Calculated properties

compound & case & theory & fraction of the mode's kinetic energy localized on the defect's N atom & fraction of the mode's kinetic energy localized on the defect's F atom & squared amplitude of the normalized mass-weighted eigenvector on a Si atom 1.71 Å from the defect N & vibration angle of the defect's N atom with respect to the c-axis [°] \\
\hline
α-quartz SiO$_2$ & $\mathrm{F_{i}}$-$\mathrm{N_{O}}$ pair, charge 0, C1 symmetry, local vibrational mode: the only one, shared by the defect's N and F, in a phonon gap & r2SCAN meta-GGA & 0.57 & 0.35 & 0.03 & 63 \\